- OH-terminated amorphous SiO2 (4.1 OH nm⁻²), reaction O-H* + HfCp2Cl2 → O-Hf(C5H5)2Cl* + HCl (HfCp2Cl2 = dichlorobis(cyclopentadienyl)hafnium), simulation cell cross-section 1.45 nm²: r2SCAN+rVV10 (remark: not checked against measurements; one patch of a glass that a learned potential made; the slab has a lower form) reaction energy from the separated reactants to the adsorbed products -0.53 eV, net reaction energy with reactants and products at infinite separation -0.23 eV, energy of desorption of the volatile product 0.30 eV
- Si(100)-(2×1), with one H on each dimer atom, etch step (*Si)Si(OH)3 + HF(g) → *SiH + SiF(OH)3(g) (HF breaking the last Si-Si back bond; once the site has reacted with 2 H2O), 1.18 nm² cell: ωB97M-V//r2SCAN+rVV10 (remark: r2SCAN+rVV10 missed its lab check on barriers) intrinsic activation energy (relative to the adsorbed reactant) 1.63 eV, energy of the TS referenced to the separated reactants 1.19 eV, energy barrier of the back reaction from the adsorbed products 3.19 eV
- Li4Ba3Bi4 in Immm, r2SCAN structure, axes a < b < c: r2SCAN+SOC (remark: without dispersion, so weakly bound layers or chains may lie too far apart) ρ₀λ product along a (constant mean free path approximation) 83.8 ×10⁻¹⁶ Ω m², ρλ along the b axis at constant λ 62.2 ×10⁻¹⁶ Ω m², ρ₀λ product along c (constant mean free path approximation) 256 ×10⁻¹⁶ Ω m², resistivity × mean free path (constant MFP, based on direction-averaged conductivity) 94.0 ×10⁻¹⁶ Ω m²
- isolated Cu adatom at an Al-alloyed close-packed step edge on Cu(100) (Al in alternate edge sites): DFT (PBEsol) (remark: the added element's arrangement is assumed) adsorption energy difference between the foot of the step and the terrace (step minus terrace, negative if the step is favored) -0.417 eV